Computed values

According to HSE06 on r²SCAN geometries, an In atom (bonded to 6 O; 3.60 Å from the defect) at an O vacancy (charge +2; the missing O was bonded to 2 In and 2 Ga; nearest metals Ga at 2.2 Å, Ga at 2.3 Å, In at 2.3 Å, In at 2.4 Å and Ga at 3.6 Å) in amorphous In-Ga oxide (In:Ga = 3:1) (remark: such values missed their lab check, which had only other elements; a learned potential made the glass) has an indium-115 quadrupolar coupling C_Q of 111 MHz.